r²SCAN run on ordered W₀.₅Mo₀.₅I₂ (Cmc2₁), temperature: 600, carriers: holes, doping: 19 finished: longitudinal modulus, as AMSET was given it = 17 GPa
strained cells' stresses (r2SCAN) run on alpha-GeTe (R3m), temperature: 600, bands: hse06, carriers: electrons, doping: 19 finished: longitudinal modulus, as AMSET was given it = 63 GPa
strained cells' stresses (r2SCAN+rVV10) run on ordered SnSe₀.₅S₀.₅ (Pmc2₁), temperature: 900, bands: hse06, carriers: holes, doping: 19 finished: longitudinal modulus, as AMSET was given it = 59 GPa
strained cells' stresses (r2SCAN) run on Cu₃P₇Sn (P2₁/m), temperature: 600, bands: hse06, carriers: electrons, doping: 19 finished: longitudinal modulus, as AMSET was given it = 131 GPa
strained cells' stresses (r2SCAN+rVV10) run on Mg3Cd5Se16 (R-3), temperature: 600, bands: hse06, carriers: holes, doping: 19 finished: longitudinal modulus, as AMSET was given it = 95 GPa
strained cells' stresses (r2SCAN) run on BaTaNbSe4 (Pbcm), temperature: 600, bands: hse06, carriers: holes, doping: 19 finished: longitudinal modulus, as AMSET was given it = 113 GPa
strained cells' stresses (r2SCAN) run on CuZn2Au3Si2Te8 (P-4) finished: longitudinal modulus, as AMSET was given it = 86 GPa
strained cells' stresses (r2SCAN+D4) run on GeI₂ (P6₃/mmc), temperature: 600, bands: hse06, carriers: electrons, doping: 19 finished: longitudinal modulus, as AMSET was given it = 24 GPa
strained cells' stresses (r2SCAN+U) run on CuOTl (I4̄m2), temperature: 600, bands: hse06, carriers: holes, doping: 19 finished: longitudinal modulus, as AMSET was given it = 44 GPa
strained cells' stresses (r2SCAN+rVV10) run on OSb₂Se₂ (C2/m) finished: longitudinal modulus, as AMSET was given it = 55 GPa
strained cells' stresses (r2SCAN+rVV10) run on S₆Ta₃Y (P6₃22), temperature: 900, bands: hse06, carriers: holes, doping: 19 finished: longitudinal modulus, as AMSET was given it = 182 GPa
strained cells' stresses (r2SCAN) run on BiCoTh (F4̄3m), temperature: 900, bands: hse06, carriers: holes, doping: 19 finished: longitudinal modulus, as AMSET was given it = 173 GPa
strained cells' stresses (r2SCAN+rVV10) run on HgSe₂ (P3₁21), temperature: 600, bands: hse06, carriers: electrons, doping: 19 finished: longitudinal modulus, as AMSET was given it = 42 GPa
strained cells' stresses (r2SCAN+rVV10) run on KNaSb₂Sn₂ (P3m1), temperature: 300, bands: hse06, carriers: electrons, doping: 19 finished: longitudinal modulus, as AMSET was given it = 48 GPa
strained cells' stresses (r2SCAN+rVV10) run on HfBr2 (P63/mmc), temperature: 600, bands: hse06, carriers: holes, doping: 19 finished: longitudinal modulus, as AMSET was given it = 72 GPa
strained cells' stresses (r2SCAN) run on MgCdZn2Sb4 (P21), temperature: 900, bands: hse06, carriers: holes, doping: 19 finished: longitudinal modulus, as AMSET was given it = 84 GPa
strained cells' stresses (r2SCAN+rVV10) run on AgAs₂AuTe₂ (P2₁/c), temperature: 600, bands: hse06, carriers: holes, doping: 19 finished: longitudinal modulus, as AMSET was given it = 57 GPa
strained cells' stresses (r2SCAN) run on AgAs₂ (Pca2₁) finished: longitudinal modulus, as AMSET was given it = 83 GPa
strained cells' stresses (r2SCAN+rVV10) run on Ba₂Te₄Th (Pbam), temperature: 900, bands: hse06, carriers: electrons, doping: 19 finished: longitudinal modulus, as AMSET was given it = 55 GPa
strained cells' stresses (r2SCAN) run on Ag3Sn4SiP6 (I-42m), temperature: 900, bands: hse06, carriers: electrons, doping: 19 finished: longitudinal modulus, as AMSET was given it = 107 GPa
strained cells' stresses (r2SCAN+rVV10) run on ZnAlSbTe (R3m) finished: longitudinal modulus, as AMSET was given it = 93 GPa
strained cells' stresses (r2SCAN) run on Hg₃Sb₄Sr₃ (I4̄3d), temperature: 300, bands: hse06, carriers: electrons, doping: 19 finished: longitudinal modulus, as AMSET was given it = 74 GPa
strained cells' stresses (r2SCAN+rVV10) run on KSnSb (P63mc), temperature: 300, bands: hse06, carriers: electrons, doping: 19 finished: longitudinal modulus, as AMSET was given it = 47 GPa
strained cells' stresses (r2SCAN) run on RhSbTh (F4̄3m), temperature: 900, bands: hse06, carriers: holes, doping: 19 finished: longitudinal modulus, as AMSET was given it = 183 GPa
strained cells' stresses (r2SCAN+rVV10) run on GeTe₃Tl₃ (R3̄), temperature: 600, bands: hse06, carriers: holes, doping: 19 finished: longitudinal modulus, as AMSET was given it = 25 GPa
strained cells' stresses (r2SCAN+rVV10) run on BaTe₃Zr (Pnma), temperature: 600, bands: hse06, carriers: electrons, doping: 19 finished: longitudinal modulus, as AMSET was given it = 78 GPa
strained cells' stresses (r2SCAN) run on Ga₂In₂Te₉Tl₂ (P4̄), temperature: 600, bands: hse06, carriers: electrons, doping: 19 finished: longitudinal modulus, as AMSET was given it = 37 GPa
strained cells' stresses (r2SCAN) run on HgS (Pnma), temperature: 600, bands: hse06, carriers: electrons, doping: 19 finished: longitudinal modulus, as AMSET was given it = 33 GPa
strained cells' stresses (r2SCAN+rVV10) run on Ba3Bi4 (Fdd2), temperature: 300, bands: hse06, carriers: holes, doping: 19 finished: longitudinal modulus, as AMSET was given it = 44 GPa
strained cells' stresses (r2SCAN) run on wurtzite AlSb (P63mc), temperature: 900, bands: hse06, carriers: electrons, doping: 19 finished: longitudinal modulus, as AMSET was given it = 98 GPa
strained cells' stresses (r2SCAN) run on BaO₆RbWY (P4₂/mmc) finished: longitudinal modulus, as AMSET was given it = 260 GPa
strained cells' stresses (r2SCAN+rVV10) run on Ge₂SnTe₃ (P3m1), temperature: 900, bands: hse06, carriers: electrons, doping: 19 finished: longitudinal modulus, as AMSET was given it = 71 GPa